Simulation summary

r2SCAN gives FeRhGa2 (space group P4/mmm) an average interband ε₂ between 800 and 2500 nm of 28.

HSE06 gives VTe4 (space group P4/mcc) a theoretical bandgap of 0.24 eV.

r2SCAN gives Hf3Zr4Fe2 (space group P-1) a heat of formation of 0.06 eV per atom.

r2SCAN gives BaBiKO₆Po (space group P2₁/m) a real part of the dielectric constant at a wavelength of 633 nm of 2.3 and an imaginary permittivity ε″ at 633 nm of 2.1.

r2SCAN predicts that FeLa₂MgY (space group P4/mmm) has a mean La Bader volume of 29.5 Å^3, a mean Y Bader volume of 24.2 Å^3, a mean Mg Bader volume of 40.5 Å^3 and a mean Fe Bader volume of 24.4 Å^3.

r2SCAN predicts that La₃Pt₄Zn₇ (space group C2/m) has an unscreened Drude plasma frequency ħω_p of 3.52 eV, a lowest principal unscreened plasma frequency of 2.73 eV, a lowest plasmon energy of 12.92 eV, a plasmonic quality factor −ε1/ε2 at 633 nm of 0.47, a solar energy absorption of an opaque layer of 36 % and a daylight transmittance of a 10 nm film of 29 %.

r2SCAN gives B₃PuW (space group P2₁/m) a heat of formation of -0.53 eV per atom.

r²SCAN with spin–orbit coupling predicts that diniobium trioxide (Nb₂O₃) (space group R-3) has a valence-band spin-splitting energy of 0.00 meV, a valence-band spin-splitting strength αv of 0.00 eV Å, a conduction band spin-splitting energy of 0.00 meV and a spin-splitting coefficient αCB of 0.00 eV Å.